DFT results

LDA gives polar orthorhombic (Pca21) HfO2 with Mg on 3.12% of the cation sites and compensating vacancies on 1.56% of the O sites ((111) film at -3% biaxial strain, one quasi-random Hf31MgO63 cell, single domain, axis 1 the long one and 3 along the polarization as counted from fluorite) (remark: not checked against measurements) a C11 of 467 GPa, a C22 of 427 GPa, a C33 of 397 GPa, a C23 of 152 GPa, a C13 of 163 GPa and a C12 of 206 GPa.
LDA predicts that polar orthorhombic (Pca21) HfO2 with Er on 6.25% of the cation sites and compensating vacancies on 1.56% of the O sites ((001) film at 0% biaxial strain, one quasi-random Hf30Er2O63 cell, single domain, axis 1 the long one and 3 along the polarization as counted from fluorite) (remark: not checked against measurements) has a C11 of 409 GPa, a C22 of 400 GPa, a C33 of 392 GPa, a C23 of 137 GPa, a C13 of 135 GPa and a C12 of 168 GPa.
HSE06 gives wurtzite GaN with Ca on 4.17% of the cation sites and Zr on 4.17% of the cation sites (stress-free, one quasi-random Ga44Ca2Zr2N48 cell, single domain) (remark: not checked against measurements) a C11 of 331 GPa, a C12 of 133 GPa, a C13 of 105 GPa, a C33 of 340 GPa and a C44 of 90 GPa.
LDA predicts that (Ca, Zr)-codoped w-GaN with Ca on 12.5% and Zr on 12.5% of cation sites (stress-free, one quasi-random Ga36Ca6Zr6N48 cell, single domain) (remark: not checked against measurements) has a C11 of 269 GPa, a C12 of 135 GPa, a C13 of 115 GPa, a C33 of 243 GPa and a C44 of 71 GPa.
r²SCAN gives the polar Pca2₁ phase of ZrO2 with 3.12 cat.% Be and compensating vacancies on 1.56% of O sites ((111) film at +2% biaxial strain, one quasi-random Zr31BeO63 cell, single domain, axis 1 the long one and 3 along the polarization as counted from fluorite) (remark: not checked against measurements; the polar phase is strongly distorted) a C11 of 245 GPa, a C22 of 347 GPa, a C33 of 354 GPa, a C23 of 106 GPa, a C13 of 67 GPa and a C12 of 84 GPa.
PBEsol predicts that the polar Pca2₁ phase of ZrO2 with 12.5 cat.% Dy and compensating vacancies on 3.12% of O sites (stress-free, one quasi-random Zr28Dy4O62 cell, single domain, axis 1 the long one and 3 along the polarization as counted from fluorite) (remark: not checked against measurements; a more distorted form of the stress-free polar phase is lower) has a C11 of 329 GPa, a C22 of 350 GPa, a C33 of 361 GPa, a C23 of 130 GPa, a C13 of 118 GPa and a C12 of 140 GPa.
r2SCAN+rVV10 predicts that (Li, Ta)-codoped w-AlN with Li on 8.33% and Ta on 8.33% of cation sites (stress-free, one quasi-random Al40Li4Ta4N48 cell, single domain) (remark: not checked against measurements) has a C11 of 341 GPa, a C12 of 137 GPa, a C13 of 110 GPa, a C33 of 244 GPa and a C44 of 106 GPa.
r2SCAN+rVV10 predicts that the polar Pca2₁ phase of Hf0.5Zr0.5O2 with 6.25 cat.% Eu and compensating vacancies on 1.56% of O sites (stress-free, one quasi-random Hf15Zr15Eu2O63 cell, single domain, axis 1 the long one and 3 along the polarization as counted from fluorite) (remark: not checked against measurements) has a C11 of 369 GPa, a C22 of 377 GPa, a C33 of 370 GPa, a C23 of 124 GPa, a C13 of 114 GPa and a C12 of 146 GPa.